With r²SCAN+rVV10, we obtain for the (010) surface of Ca3Zn4 in Immm (8.8 Å film) a specific surface energy of 1.00 J/m2.

With PET-MAD-S 1.6 (machine-learned potential), we obtain for a (10-10)-oriented TaAl surface in #194 (thickness t = 12.6 Å) a specific surface energy of 1.94 J/m2.

With rMS-RPBEl, we obtain for a (100)-oriented BaAu surface in #62 (thickness t = 16.5 Å) (remark: doubtful: it includes the strain energy of another functional's geometry) a specific surface energy of 0.47 J/m2.

Calculations on a (10-10)-oriented PdSn surface in #194 (thickness t = 10.6 Å) with HSE06 (remark: doubtful: it includes the strain energy of another functional's geometry) yield a specific surface energy of 0.95 J/m2.

With HSE06, we obtain for a (100)-oriented PdPtGe surface in #129 (thickness t = 3.8 Å) (remark: doubtful: it includes the strain energy of another functional's geometry) a specific surface energy of 1.32 J/m2.

With LDA, we obtain for a (100)-oriented CsCuSe surface in #63 (thickness t = 8.2 Å) (remark: doubtful: it includes the strain energy of another functional's geometry) a specific surface energy of 0.37 J/m2.

With PET-MAD-S 1.6 (machine-learned potential), we obtain for a (11-20)-oriented InGa₃N₂Sb₂ surface in #160 (thickness t = 3.8 Å) a specific surface energy of 0.12 J/m2.

With HSE06, we obtain for the (110) surface plane of strontium mononitride (SrN) in #12 (thickness t = 9.0 Å) (remark: doubtful: it includes the strain energy of another functional's geometry) a specific surface energy of 0.73 J/m2.